| Compound | System | Functional | Remark | Result |
|---|---|---|---|---|
| anti-CdI2-type Ti2O | - | GGA-PBEsol | - | formation energy -1.9 eV per atom |
| Sn2GeSSe5 | Sb dopant on a Sn site (Sb_{Sn}) (next to 2 S and 4 Se) in a sheet, 1 out of 6 | GGA-PBEsol | doubtful | net spin moment of the cell 0.456 μB; largest spin moment on one atom 0.037 μB |